SevenNet-l3i5 (machine-learned potential) predicts that Mn₂IrSi (space group F4̄3m, cubic) has a volume of 12.7 Å³/atom. HSE06+D3 predicts that WMoSTe₂Se (space group Pm, monoclinic) has a volume of 22.5 Å³/atom. GGA-PBEsol gives MgZr₄N₅ (space group I4/m, tetragonal) a volume of 11.5 Å³/atom. MACE-MPA-0 (machine-learned potential) predicts that SrCo₂Ga₅ (space group Immm, orthorhombic) has a volume of 17.8 Å³/atom. GGA-PBEsol gives ZrTi₃V₂C₆ (space group C2/m, monoclinic) a volume of 10.0 Å³/atom. r²SCAN predicts that Ti₂NbFe (space group Cmmm, orthorhombic) has a volume of 15.2 Å³/atom. GGA-PBEsol predicts that MnAu₄Zn₃ (space group P4/mmm, tetragonal) (remark: not the ground state) has a volume of 15.4 Å³/atom. GGA-PBEsol gives orthorhombic lanthanum yttrium oxide a volume of 15.0 Å³/atom.